{"formula": "bare Mo(110) surface", "case": "reaction OctPO3H2 → C8H18O3P* + H* (by C-H scission; OctPO3H2 = octylphosphonic acid), 1.54 nm² cell", "xc": "r2SCAN+rVV10", "remark": "not checked against measurements", "adsorbed-product state energy with respect to the isolated reactants [eV]": -3.12}